DFT results

Bi3SbS4Br4 [P1]
functional: DFT-LDA
remark: doubtful: it includes the strain energy of another functional's geometry
mixing energy relative to SbSBr and BiSBr in the C2/m structure: -2.077 meV atom⁻¹